DFT results

Task: estimate the HSE result for intermetallic PdAg$_4$Zn$_5$(101) in P4/mmm, tetragonal (9.1 Å thick layer).
Answer: vacuum work function 4.0 eV

Q: What does mBEEF give for L10 TaIr(110) (10.1 Å thick layer)?
A: The vacuum work function is 4.8 eV.

Q: What does r²SCAN-L give for the (001) surface of Ca8Mg2Rh in C2/m (6.7 Å film)?
A: The vacuum work function is 3.0 eV.

Task: estimate the GGA-PBEsol result for intermetallic LaPtPdGa$_2$(100) in P4/nmm, tetragonal (8.6 Å thick layer).
Answer: vacuum work function 4.0 eV

Q: What does r²SCAN+D3(BJ)-ATM give for the (110) surface of CaAgGa4 in C2/m (10.2 Å film) (remark: doubtful: the cells may differ in a second way, such as a distortion that only some of them made, so their differences needn't come from the stated change)?
A: The vacuum work function is 4.1 eV.

Q: What does AM05 give for the (100) surface of FePt2Ni in I-4m2 (5.6 Å film)?
A: The vacuum work function is 4.8 eV.

Q: What does LDA give for the (110) surface of InGaAsSb in P4mm (13.4 Å film)?
A: The vacuum work function is 4.5 eV.

Task: estimate the r²SCAN result for intermetallic ZrTa$_2$Nb$_3$(110) in P4/mmm, tetragonal (7.0 Å thick layer).
Answer: vacuum work function 4.6 eV